Simulation summary

r2SCAN+rVV10 predicts that an isolated Fe adatom at a close-packed step edge of Mo(110) (remark: this method missed its lab check on metal adatoms; the slab's magnetism may be an artefact) has an E_ads(step foot) relative to the gas-phase atom (negative = exothermic) of -4.789 eV.
RPBE predicts that a single Ag adatom at a close-packed step of Au(100) (remark: the same calculation in r2SCAN+rVV10 missed its lab check on metal adatoms) has an E_ads(step foot) relative to the gas-phase atom (negative = exothermic) of -2.004 eV.
RPBE gives a single adatom of Al at a step of type A (square microfacet) on Os(0001) (remark: the same calculation in r2SCAN+rVV10 missed its lab check on metal adatoms) an E_ads(step foot) relative to the gas-phase atom (negative = exothermic) of -4.917 eV.
GGA-PBEsol predicts that an isolated Co adatom at a close-packed step edge of Ag(100) (remark: the same calculation in r2SCAN+rVV10 missed its lab check on metal adatoms) has an E_ads(step foot) relative to the gas-phase atom (negative = exothermic) of -3.515 eV.
GGA-PBEsol gives a single adatom of Mg at a step of type A (square microfacet) on Cu(111) (remark: the same calculation in r2SCAN+rVV10 missed its lab check on metal adatoms) an E_ads(step foot) relative to the gas-phase atom (negative = exothermic) of -2.463 eV.
r2SCAN+rVV10 gives one Mg adatom at the triangular-microfaceted B step of the Pt(111) surface (remark: this method missed its lab check on metal adatoms; the slab's magnetism may be an artefact) an E_ads(step foot) relative to the gas-phase atom (negative = exothermic) of -4.093 eV.
RPBE gives a single Zr adatom at a B step (with a triangular microfacet) of Rh(111) (remark: the same calculation in r2SCAN+rVV10 missed its lab check on metal adatoms) an E_ads(step foot) relative to the gas-phase atom (negative = exothermic) of -7.590 eV.
GGA-PBEsol predicts that one Rh adatom at the triangular-microfaceted B step of the Hf(0001) surface (remark: the same calculation in r2SCAN+rVV10 missed its lab check on metal adatoms) has an E_ads(step foot) relative to the gas-phase atom (negative = exothermic) of -8.104 eV.
GGA-PBEsol gives a single adatom of Hf at a step of type A (square microfacet) on Al(111) (remark: the same calculation in r2SCAN+rVV10 missed its lab check on metal adatoms; the adatom is metastable, as it's lower once it enters or rearranges the surface) an E_ads(step foot) relative to the gas-phase atom (negative = exothermic) of -5.878 eV.
RPBE gives a single adatom of Sn at a step of type A (square microfacet) on Co(0001) (remark: the same calculation in r2SCAN+rVV10 missed its lab check on metal adatoms) an E_ads(step foot) relative to the gas-phase atom (negative = exothermic) of -4.039 eV.
r2SCAN+rVV10 predicts that a single adatom of Bi at a step of type A (square microfacet) on Re(0001) (remark: this method missed its lab check on metal adatoms) has an E_ads(step foot) relative to the gas-phase atom (negative = exothermic) of -5.024 eV.
GGA-PBEsol predicts that a single Mn adatom at a B step (with a triangular microfacet) of Pd(111) (remark: the same calculation in r2SCAN+rVV10 missed its lab check on metal adatoms; the program warned about an electronic state) has an E_ads(step foot) relative to the gas-phase atom (negative = exothermic) of -4.806 eV.
r2SCAN+rVV10 predicts that a single Cr adatom at a B step (with a triangular microfacet) of Ir(111) (remark: this method missed its lab check on metal adatoms; the program warned about an electronic state) has an E_ads(step foot) relative to the gas-phase atom (negative = exothermic) of -4.274 eV.
GGA-PBEsol predicts that an isolated Ir adatom at a close-packed step edge of V(110) (remark: the same calculation in r2SCAN+rVV10 missed its lab check on metal adatoms) has an E_ads(step foot) relative to the gas-phase atom (negative = exothermic) of -9.441 eV.
RPBE gives an isolated Rh adatom at a close-packed step edge of Nb(110) (remark: the same calculation in r2SCAN+rVV10 missed its lab check on metal adatoms; the slab's magnetism may be an artefact) an E_ads(step foot) relative to the gas-phase atom (negative = exothermic) of -6.056 eV.